Calculated properties

Calculations on Bi substituting for Se (next to 2 Ti and 1 Zr) in ZrTiSe4 [P2/m] (under -1.5% of biaxial strain in the (100) plane, 25% Bi) with LDA yield a density of electronic states g(E) within roughly 0.4 eV on either side of the Fermi level of 0.554 states/eV per atom.
Calculations on Os2P2NCl [Pc] with LDA yield a bulk modulus B_0 of 217 GPa.
With PBE, we obtain for the Si_In defect in delafossite copper indium oxide [R-3m] (site fraction 1/7) a lattice constant a of 3.291 Å, a length of lattice vector c of 17.45 Å, an average distance from the dopant site to its 6 nearest neighbors of 1.853 Å and a ΔV_atom/V_atom of -4.098 %.
Calculations on a (1 1 0) slab of HfTiSi2 [P2_1/m] (12.0 Å slab) with PW91 (remark: doubtful: it includes the strain energy of another functional's geometry) yield a surface energy per unit area of 2.12 J m⁻².